First-principles data

HSE06 run on Zn2Mg2SSe3 in R3m finished: calculated min. direct gap = 2.738 eV
PBEsol run on Al2ZnSe3Te in P1 finished: average electron effective mass = 0.19 m₀